1. Sc2AsTe (R-3m), +3% uniaxial strain along [11-20], other dimensions held: GGA-PBEsol near-Fermi-level density of states (DOS, window half-width ≈ 0.2 eV) 0.482 states/eV per atom, Fermi velocity averaged over the Fermi surface 4.539 10⁵ m/s, total energy per atom referenced to zero strain 8.338 meV/atom, uniaxial stress (tension positive) 3.941 GPa